Simulation summary

[r2SCAN on HSE06 geometries] GaN (gallium(III) nitride), gallium–nitrogen divacancy (V_Ga–V_N), charge -1, spin 1/2, about C1 symmetry, nucleus: Ga with 4 N at 1.92 to 1.96 Å, 1.92 Å from the atom with the most spin, the higher in isotropic coupling's size of 2 such: quadrupole coupling eQVzz/h of ⁶⁹Ga = 11.4 MHz, net spin on the atom (in its Voronoi cell) = -0.005 electrons